Simulation summary

InGaZnO<sub>4</sub> in the amorphous phase, Zn atom (bonded to 5 O; 3.73 Å from the defect) at an O vacancy holding two H (charge +2; as one H on metal and a hydroxyl; the missing O was bonded to 2 Ga and 1 Zn; nearest metals Ga at 1.8 Å, Ga at 1.9 Å, Zn at 2.5 Å, Zn at 3.9 Å and Ga at 3.9 Å); HSE06 on r2SCAN geometries (remark: such values missed their lab check; a learned potential made the glass; the sign means little, as η is near 1); C_Q(⁶⁷Zn) -29.4 MHz